Within r²SCAN, ZrC (No. 191) (with the lattice vectors of ZrO) (remark: without LO-TO splitting) is found to have a highest phonon wavenumber at q = 0 (without LO–TO splitting) of 790 cm^-1.
Within GGA-PBEsol, Ag$_2$InAlO$_2$Se$_2$ (No. 1) (remark: doubtful: it relaxed to a cell whose proportions differ from the given one's by over 8%; without LO-TO splitting) is found to have a highest phonon wavenumber at q = 0 (without LO–TO splitting) of 750 cm^-1.
NiCo2Pd (P4mm) was studied in GGA-PBEsol (remark: without LO-TO splitting), where its highest phonon wavenumber at q = 0 (without LO–TO splitting) equals 275 cm^-1.
Within HSE06+D3, Ca$_2$AsPS$_6$ (No. 146) ((0001)-plane biaxial strain: -1%) (remark: without LO-TO splitting) is found to have a highest phonon wavenumber at q = 0 (without LO–TO splitting) of 590 cm^-1.
Within GGA-PBEsol, ordered Al$_{0.75}$Ga$_{0.25}$O (No. 1) (+2.4% strain applied along the [001] axis) (remark: without LO-TO splitting) is found to have a highest phonon wavenumber at q = 0 (without LO–TO splitting) of 715 cm^-1.
AlAsTe$_2$ (No. 160) was studied in PET-OMAD-S (machine-learned potential) (remark: without LO-TO splitting), where its highest phonon wavenumber at q = 0 (without LO–TO splitting) equals 248 cm^-1.
CaLa2Te3 (P-3m1) (+5.4% shear strain between [0001] and [1-100]) was studied in HSE06 (remark: without LO-TO splitting), where its highest phonon wavenumber at q = 0 (without LO–TO splitting) equals 201 cm^-1.
RbCuO (I4/mmm) was studied in GGA-PBEsol (remark: without LO-TO splitting), where its highest phonon wavenumber at q = 0 (without LO–TO splitting) equals 604 cm^-1.
AgZnInS$_3$ (No. 8) was studied in GGA-PBEsol (remark: without LO-TO splitting), where its highest phonon wavenumber at q = 0 (without LO–TO splitting) equals 344 cm^-1.
In$_4$Al$_2$NSbAs$_4$ (No. 6) was studied in PET-MAD-S 1.6 (machine-learned potential) (remark: without LO-TO splitting), where its highest phonon wavenumber at q = 0 (without LO–TO splitting) equals 491 cm^-1.
Within r²SCAN, Y$_6$In$_2$GaP$_3$ (No. 12) ((010)-plane biaxial strain: +0.5%) (remark: without LO-TO splitting) is found to have a highest phonon wavenumber at q = 0 (without LO–TO splitting) of 306 cm^-1.
Within r²SCAN, Na$_2$LaO$_6$I (No. 148) ((11$\bar{2}$0)-plane biaxial strain: +1%) (remark: without LO-TO splitting) is found to have a highest phonon wavenumber at q = 0 (without LO–TO splitting) of 745 cm^-1.
Within r²SCAN, In3SbS2 (Immm) (at 0.5 GPa) (remark: without LO-TO splitting) is found to have a highest phonon wavenumber at q = 0 (without LO–TO splitting) of 193 cm^-1.
Within PET-MAD-S 1.6 (machine-learned potential), Nb$_2$Mo$_3$N$_5$ (No. 187) (remark: without LO-TO splitting) is found to have a highest phonon wavenumber at q = 0 (without LO–TO splitting) of 716 cm^-1.
Na$_2$LiInBr$_2$Cl$_4$ (No. 1) was studied in GGA-PBEsol (remark: without LO-TO splitting), where its highest phonon wavenumber at q = 0 (without LO–TO splitting) equals 273 cm^-1.
Within r²SCAN, Hf3ZrSe8 (P2/m) (remark: without LO-TO splitting) is found to have a highest phonon wavenumber at q = 0 (without LO–TO splitting) of 261 cm^-1.